Computed values

| Crystal | Space group | Case | Functional | Remark | Result |
|---|---|---|---|---|---|
| TaWTi | Amm2 | - | SevenNet-0 (machine-learned potential) | - | shear modulus (Hill average) 36.50 GPa; Young's modulus (Hill average) 103.4 GPa; Poisson's ratio (Hill average) 0.416; longitudinal speed of sound in a polycrystal 4.330 km/s; transverse speed of sound in a polycrystal 1.643 km/s; elastic Debye temperature 216.3 K |
| CuInGeS$_{4}$ | I-4 | +1% biaxial strain in the (100) plane | SevenNet-l3i5 (machine-learned potential) | - | energy relative to the unstrained cell 0.772 meV/atom; mean in-plane stress, positive in tension 0.530 GPa |
| Li5Ni | P-62m | - | TPSS | - | volume 15.5 Å³/atom |
| SbNTe | P2$_{1}$/c | - | optB88-vdW | doubtful: the cell isn't fully relaxed | hole mass (harmonic mean over directions) 0.246 m_e |
| HfPd$_{3}$Zn$_{2}$ | P4/mmm | - | MACE-MPA-0 (machine-learned potential) | - | shear modulus (Hill average) 36.07 GPa; Young's modulus (Hill average) 99.47 GPa; elastic constant C11 151.7 GPa; elastic constant C12 135.2 GPa; elastic constant C13 111.5 GPa; elastic constant C33 220.2 GPa |
| CoNi2Ga | P4/mmm | - | PBEsol+DMFT | - | largest lasting moment of a d shell in the paramagnet 1.165 μB; largest instantaneous moment of a d shell 1.666 μB; mass enhancement of the quasiparticles 3.031 |
| Ca$_{2}$ThTe$_{2}$S$_{2}$ | Cmmm | - | DFT-PBEsol | - | volume 29.9 Å³/atom |
| Pt$_{2}$Pd$_{3}$Cu | P4/mmm | - | DFT-HSE06 | - | density of states within about 0.4 eV of the Fermi level 0.884 states/eV per atom |
| Ga$_{3}$Al$_{2}$P$_{2}$Sb$_{3}$ | R3m | - | r²SCAN+SOC | - | volume 25.3 Å³/atom |
| Cd$_{2}$Hg$_{4}$STe$_{5}$ | P3m1 | - | DFT-r2SCAN | - | lattice constant a 4.574 Å; lattice constant c 22.36 Å; density 6.957 g/cm³; mean distance to the nearest neighbour 2.768 Å |
| VNiSi | Imma | on the lattice of NbNiSi | DFT-r2SCAN | - | electron-phonon coupling constant λ 0.528; electrons' mean free path at 300 K 2.396 nm |
| Ti$_{4}$ZrN$_{4}$ | I4/m | -3% biaxial strain in the (001) plane | MACE-MPA-0 (machine-learned potential) | without LO-TO splitting | top optical phonon 628 cm-1 |
| Mn$_{4}$Al$_{3}$Si | P4/mmm | +0.75% biaxial strain in the (001) plane | DFT (LDA) | - | density of states within about 0.2 eV of the Fermi level 0.966 states/eV per atom; spin polarisation near the Fermi level -50.67 %; largest spin moment on one atom 1.806 μB |
| AlBAsSb | Pmm2 | -0.5% biaxial strain in the (001) plane | DFT-PBEsol | - | volume 20.5 Å³/atom |
| Cd$_{4}$ZnHgSe$_{6}$ | Cm | - | DFT-PBEsol | - | volume 27.2 Å³/atom |
| CsVOBr$_{4}$ | C2 | - | PET-OMAD-S (machine-learned potential) | - | shear modulus (Hill average) 3.99 GPa; Young's modulus (Hill average) 10.34 GPa; highest zone-centre vibration of the computed cell 1037 cm⁻¹; Poisson's ratio (Hill average) 0.297; longitudinal speed of sound in a polycrystal 1.844 km/s; transverse speed of sound in a polycrystal 0.992 km/s |
| NaMgLaAg | F-43m | on the lattice of CaMgLaAg | DFT-r2SCAN | - | density of states within about 0.2 eV of the Fermi level 0.956 states/eV per atom; mean Fermi velocity 3.441 10⁵ m/s; Drude plasma energy (mean over directions) 3.839 eV; resistivity times mean free path, ρλ (mean over directions) 13.46 10⁻¹⁶ Ω m² |
| Na$_{2}$InBi | Cmcm | - | SevenNet-0 (machine-learned potential) | - | volume 30.4 Å³/atom |
| HfTiSe2Te2 | Pm | +1.5% biaxial strain in the (100) plane, other dimensions held | HISS | doubtful | calculated smallest direct gap 0.378 eV |
| PdSe$_{2}$F | C222$_{1}$ | +3% uniaxial strain along [100], other dimensions held | DFT-r2SCAN | without LO-TO splitting | top optical phonon 310 cm-1 |
| GeCu | P63/mmc | - | optB88-vdW | doubtful | mean Fermi velocity 10.21 10⁵ m/s |
| Ga$_{4}$BSb$_{5}$ | I-4m2 | - | DFT-r2SCAN | - | volume 26.5 Å³/atom |
| Ca$_{3}$NAs | P6$_{3}$/mmc | - | DFT-HSE06 | - | calculated band gap 1.16 eV |
| Li$_{4}$OCl$_{2}$ | I4/mmm | - | DFT-r2SCAN | - | calculated band gap 5.91 eV |
| 2H-niobium disulfide | - | +2% uniaxial strain along [11-20] | revTPSS | - | density of states within about 0.2 eV of the Fermi level 0.916 states/eV per atom |
| WVC2 | Pmm2 | - | HISS | - | density of states within about 0.2 eV of the Fermi level 0.487 states/eV per atom; mean Fermi velocity 3.644 10⁵ m/s; shear modulus (Hill average) 223.0 GPa; Young's modulus (Hill average) 558.6 GPa; Poisson's ratio (Hill average) 0.253; longitudinal speed of sound in a polycrystal 7.742 km/s |
| LaPdSb | F-43m | - | DFT-PBEsol | - | elastic constant C44 30.55 GPa; Poisson's ratio (Hill average) 0.315; longitudinal speed of sound in a polycrystal 4.158 km/s; transverse speed of sound in a polycrystal 2.160 km/s; elastic Debye temperature 244.2 K |
| TiHfNbIr | F-43m | - | DFT-PBEsol | - | bulk modulus 192 GPa |
| Sr$_{3}$CaN$_{2}$F$_{2}$ | R-3m | - | DFT-PBEsol | - | shear modulus (Hill average) 40.66 GPa; Young's modulus (Hill average) 100.7 GPa; highest zone-centre vibration of the computed cell 468.5 cm⁻¹; Poisson's ratio (Hill average) 0.238; longitudinal speed of sound in a polycrystal 5.232 km/s; transverse speed of sound in a polycrystal 3.068 km/s |
| K$_{2}$InBiBr$_{6}$ | R3 | - | PET-OMat-S (machine-learned potential) | - | volume 40.5 Å³/atom |
| NdInOSe$_{2}$ | P4/nmm | - | DFT-r2SCAN | - | volume 22.2 Å³/atom |
| NaPtPS$_{4}$ | I4/mcm | - | MACE-MPA-0 (machine-learned potential) | - | volume 24.2 Å³/atom |